{"formula": "Ca2FSb", "sg": "No. 64", "case": "(001)-oriented surface, terminated by Sb over Ca, from the bulk band edges", "xc": "r2SCAN+rVV10", "VBM depth below vacuum [eV]": 4.14}
{"formula": "AlSiSr", "sg": "No. 187", "case": "(0001)-oriented surface, terminated by half a layer of Sr over AlSi", "xc": "r2SCAN meta-GGA", "electron work function [eV]": 2.49}
{"formula": "ordered FeSe1.5S0.5", "sg": "No. 6", "case": "(100)-oriented surface, terminated by Se over Fe, from the bulk band edges", "xc": "r2SCAN meta-GGA", "E_vac − E_CBM [eV]": 4.64}
{"formula": "Bi5HfLa3", "sg": "No. 193", "case": "dilute Al solute", "xc": "r2SCAN+rVV10", "remark": "it replaces Hf", "enthalpy of dissolution per solute atom at saturation [eV]": 1.02, "volume change [Å³ per solute atom]": -1.0}